Computed values

Task: estimate the PET-OMAD-S (machine-learned potential) result for In4AlSb5 in Imm2, orthorhombic.
Answer: Voigt–Reuss–Hill shear modulus 20.99 GPa, VRH Young's modulus 53.81 GPa, Voigt-Reuss-Hill Poisson ratio ν_VRH 0.282, hardness (Vickers, empirical estimate) 3.169 GPa, longitudinal wave velocity of the polycrystalline aggregate 3.563 km/s and speed of sound (shear waves, polycrystal) 1.963 km/s

Q: What does PBE+D3(BJ) give for HfSe2 in P6_3/mmc, hexagonal?
A: The Voigt–Reuss–Hill shear modulus is 18.58 GPa, the VRH Young's modulus is 48.17 GPa and the total energy relative to the octahedrally coordinated 1T polytype is 176.3 meV/atom.

Q: What does DFT (LDA) give for In2AlP2As in P3m1, trigonal?
A: The Voigt–Reuss–Hill shear modulus is 35.77 GPa, the VRH Young's modulus is 91.95 GPa, the C11 is 124.9 GPa, the C12 is 46.91 GPa and the C13 is 40.36 GPa.

Task: estimate the PET-MAD-S 1.6 (machine-learned potential) result for ScBP2 in C2/m, monoclinic.
Answer: Voigt–Reuss–Hill shear modulus 67.50 GPa, VRH Young's modulus 166.6 GPa, Voigt-Reuss-Hill Poisson ratio ν_VRH 0.234, longitudinal wave velocity of the polycrystalline aggregate 7.664 km/s, speed of sound (shear waves, polycrystal) 4.518 km/s and Debye temperature derived from elastic moduli 607.4 K